Crystal & Symmetry & Method & Remark & Bulk modulus B$_0$ [GPa] \\
\hline
orthorhombic BaIr$_2$Ga$_5$ & Immm, orthorhombic & DFT (r2SCAN) & - & 45 \\
cubic RuAgP & F-43m, cubic & DFT-PBEsol & - & 186 \\
cubic Lu$_2$Si$_2$O$_7$ (lutetium disilicate) & Fd-3m, cubic & MACE-MPA-0 (machine-learned potential) & - & 224 \\
orthorhombic NbAlRu & Pmma, orthorhombic & DFT-PBEsol & - & 186 \\
tetragonal WRu$_2$Ga & P4/mmm, tetragonal & DFT-PBEsol & - & 279 \\
tetragonal FeMnPt$_4$Ni$_4$ & P4mm, tetragonal & PET-OMat-S (machine-learned potential) & not the ground state & 235 \\
SeOCl2 & P21/m & r2SCAN+D3(BJ) & - & 10 \\
trigonal SiSn & P3m1, trigonal & DFT-PBEsol & - & 62 \\
trigonal HfZrCo$_4$ & P-3m1, trigonal & MACE-MPA-0 (machine-learned potential) & - & 165 \\
orthorhombic GaVSe$_4$ & Pnc2, orthorhombic & PET-OMAD-S (machine-learned potential) & - & 75 \\
Ta2Mo3 & I4/mmm & DFT (r2SCAN) & - & 247 \\
tetragonal Eu$_3$ScPt$_4$ & P4/mmm, tetragonal & DFT-PBEsol & - & 99 \\
tetragonal Sc$_2$ZrIn & P4/mmm, tetragonal & DFT-PBEsol & - & 77 \\
orthorhombic Y$_2$ZnIn & Amm2, orthorhombic & PET-MAD-S 1.6 (machine-learned potential) & - & 59 \\
cubic VS$_2$ (vanadium(IV) sulfide) & Pa-3, cubic & rev-vdW-DF2 & - & 102 \\
NaMg2Zn2Bi3 & R-3m & PET-MAD-S 1.6 (machine-learned potential) & - & 27 \\